Simulation summary

At the LAK on r2SCAN geometries level, InAlP2 (P-4m2) with Sn on 6.25% of the Al sites (6.8×10²⁰ cm⁻³) (ordered alloy, periodic array of neutral dopants, at the undoped r2SCAN lattice, no spin-orbit coupling) (remark: not checked against measurements) shows a computed mean energy of the majority-spin Sn s level in the gap above the valence band edge of 2.00 eV, a computed E − EV at the bottom of the majority-spin Sn s gap level of 1.87 eV, a computed highest energy of the majority-spin Sn s-like gap state above the top of the valence band of 2.09 eV, a percent occupancy of the majority-spin Sn s level in the forbidden gap of 100 % and a fraction of the majority-spin Sn s in-gap state localized on Sn of 30 %.